Calculated properties

We ran PET-OMAD-S (machine-learned potential) on Ag3AuLa4Si4 in Imm2, No. 44 (remark: doubtful: the cell and its end members may not have kept one structure) and found that its ΔH_mix relative to LaAuSi (P63/mmc) and LaAgSi (P63/mmc) is 1.292 meV/atom.